First-principles data

According to r2SCAN+U, Mn3TiO8 (P63mc, No. 186) has a quadrupole coupling size (Ti) of 10.5 MHz and a highest NQR line (Ti) of 2.25 MHz. According to r2SCAN+rVV10, C24H22N4O6 (P-1, No. 2) has an electron mass (along a) of 1.7 m_e and an electron mass (at 5° from b) of 13 m_e. At the r²SCAN level, Pd6CuSb (P4/mmm, No. 123) shows a states at Fermi level with spin-orbit coupling of 0.67 per eV per atom. According to r²SCAN, CaCuBN (P4/nmm, No. 129) (remark: metallic, and in good metals electrons carry most of the heat) has a bulk over shear modulus of 1.69, a longitudinal sound speed of 7.00 km/s, a transverse sound speed of 4.02 km/s, a mean sound speed of 4.47 km/s, a Debye temperature of 578 K and a minimum lattice thermal conductivity of 1.6 W/(m K). At the r²SCAN level, La8ZnSi2 (C2/m, No. 12) shows a states at the Fermi level per eV per atom of its element (La 5d) of 1.04, a states at the Fermi level per eV per atom of its element (La 4f) of 0.12, a states at the Fermi level per eV per atom of its element (Zn 3d) of 0.016 and a states at the Fermi level per eV per atom of its element (Si 3p) of 0.24. According to r2SCAN+rVV10, Ba2GaBiO (P21/m, No. 11) has a quadrupole coupling size (Bi) of 409 MHz, a highest NQR line (Bi) of 67.9 MHz, a field gradient Vzz (O) of 5.14 ×10²¹ V/m², a field gradient's asymmetry (O) of 0.31, a quadrupole coupling size (O) of 3.18 MHz and a highest NQR line (O) of 0.937 MHz. At the r²SCAN level, sodium biselenate (P21/c, No. 14) shows an elastic constant (C46) of 1.7 GPa. At the r²SCAN level, RuPd2Pt2 (R-3m, No. 166) shows a states at the Fermi level of 1.45 per eV per atom. At the r2SCAN+rVV10 level, 6R-tantalum(IV) selenide shows an electrons per atom (filled shells, Ta 5d) of 3.9, an electrons per atom (filled shells, Se 4p) of 4.3 and a band centre from the Fermi level (filled shells, Se 4p) of -3.52 eV. According to r2SCAN+U, K2CoF6 (Fm-3m, No. 225) has an elastic constant (C11) of 37.8 GPa, an elastic constant (C12) of 18.3 GPa and an elastic constant (C44) of 13.4 GPa. At the r²SCAN level, ZnIn8Sn2 (C2/m, No. 12) shows an interband ε2 (0.5 eV) of 192, an interband ε2 (0.75 eV) of 84, an interband ε2 (1 eV) of 54, an interband ε2 (1.25 eV) of 42, an interband ε2 (1.5 eV) of 35 and an interband ε2 (2 eV) of 19. According to r²SCAN, Pd8Pt2Te (C2/m, No. 12) has a resistivity times mean free path along worst axis of 15.6 ×10⁻¹⁶ Ω m². According to r2SCAN+U, Li2MgCrF6 (P1, No. 1) has a magnetisation of 0.44 T. According to r²SCAN, Ta2PtAl3 (R-3m) has a bulk modulus of 194 GPa. At the r²SCAN level, CaAg2Sn (Fm-3m) shows a mean Bader basin volume (Ca) of 13.2 Å³, a mean Bader basin volume (Ag) of 23.0 Å³ and a mean Bader basin volume (Sn) of 26.8 Å³. At the r²SCAN level, ScZrRhZn (P4mm, No. 99) shows a formation energy of -0.64 eV/atom. According to r²SCAN, LiEuBS3 (Pnma, No. 62) has a mean Bader basin volume (Li) of 3.6 Å³, a mean Bader basin volume (Eu) of 19.5 Å³, a mean Bader basin volume (B) of 4.5 Å³ and a mean Bader basin volume (S) of 29.4 Å³. At the r²SCAN level, Ti2Nb3Cu2 (C2/m) shows a formation energy of 0.00 eV/atom. According to r²SCAN, NdRuSn3 (Pm-3n, No. 223) has a states at Fermi level with spin-orbit coupling of 0.50 per eV per atom. According to r²SCAN, RhPdGe2 (P21/m, No. 11) has a unscreened plasma energy of free electrons of 3.75 eV, a least unscreened plasma energy over polarisations of 2.72 eV, a lowest plasmon of 18.77 eV, a sunlight absorbed by an opaque piece of 48 %, a daylight through a 10 nm film of 23 % and a width of hyperbolic range of 0.00 eV. At the r2SCAN+rVV10 level, La4Pd3Te8 (P-4m2, No. 115) shows a mean Bader charge (La) of 1.65 e, a mean Bader charge (Pd) of -0.46 e and a mean Bader charge (Te) of -0.65 e. At the r²SCAN level, iridium-193 Mössbauer spectra of SrCuIrO6 (C2, No. 5) shows an isomer shift against Ir metal (Ir) of 1.66 mm/s. At the r2SCAN+U level, Ca3Ni3PdO8 (R-3m, No. 166) shows a volume of 11.7 Å³/atom. According to r²SCAN, ZrPd4In3 (P4/mmm, No. 123) has an electrons per atom (filled shells, In 5p) of 2.2 and a band centre from the Fermi level (filled shells, In 5p) of -3.45 eV.